DFT results

Within r2SCAN+rVV10, rutile TiO₂ codoped with 1 In_Ti and 1 Sb_Ti per 16 f.u. (space group P1, lowest-energy configuration sampled, fully relaxed at zero pressure, a ≤ b in the parent rutile frame) (remark: not checked against measurements; the rutile cell can't hold a distortion that may lower it; functionals disagree on whether it's polar; undoped rutile TiO2 comes out much too soft; includes local shifts around the defects) is found to have an average polar displacement of Ti along a of 0.000 Å, an average polar displacement of Ti along b of 0.035 Å and a mean Ti polar displacement along the c axis of 0.021 Å.